crystal & symmetry & system & method & remark & strain perpendicular to the (001) plane [%] \\
\hline
rutile SnO2 & P42/mnm & +2.4% biaxial strain in the (001) plane & PBEsol & - & -1.529 \\
tetragonal N$_{2}$NbZr & P4/mmm, No. 123 & (001)-plane biaxial strain: +1.2% & PBE & - & -0.607 \\
Cs2ClBr & P4/mmm & -1.5% biaxial strain in the (001) plane & PBEsol & - & 0.811 \\
barium monoferrite (BaFe$_{2}$S$_{4}$) & - & (001)-plane biaxial strain: +1.6% & r²SCAN & - & -0.318 \\
rutile GeO2 & P42/mnm & -2% biaxial strain in the (001) plane & PBEsol & - & 1.377 \\
tetragonal pentatantalum trisilicide & - & (001)-plane biaxial strain: -1.6% & r²SCAN & - & 1.271 \\
CoFeN2 & P-4m2 & +1.6% biaxial strain in the (001) plane & PBEsol & - & -2.155 \\
tetragonal Ge$_{2}$N$_{4}$Si & I$\bar{4}$2d, No. 122 & (001)-plane biaxial strain: -1% & PBEsol & - & 1.129 \\
ZnSnSb2 & I-42d & +1.2% biaxial strain in the (001) plane & PBEsol & - & -1.269 \\
tetragonal Cd$_{2}$S$_{3}$Zn & I$\bar{4}$m2, No. 119 & (001)-plane biaxial strain: -1.5% & PBE & - & 1.917 \\
tetragonal Cu$_{10}$Hg$_{2}$S$_{13}$Sb$_{4}$ & I$\bar{4}$2m, No. 121 & (001)-plane biaxial strain: +2% & PBEsol & - & -2.482 \\
tetragonal MoO$_{6}$Re & P4/mmm, No. 123 & (001)-plane biaxial strain: +2% & PBEsol & - & -0.309 \\
Sr3HfTiO7 & I4mm & +1.2% biaxial strain in the (001) plane & r²SCAN & - & -0.701 \\
tetragonal ordered PbS$_{0.5}$Se$_{0.5}$ & P4/mmm, No. 123 & (001)-plane biaxial strain: -2.4% & PBE & - & 0.617 \\
tetragonal NbO$_{6}$Pb$_{2}$Ru & P4/mmm, No. 123 & (001)-plane biaxial strain: -1.5% & PBE & - & 0.974 \\
Ba2Ti2Fe2As4O & I4/mmm & +2.4% biaxial strain in the (001) plane & PBE & doubtful & -2.493 \\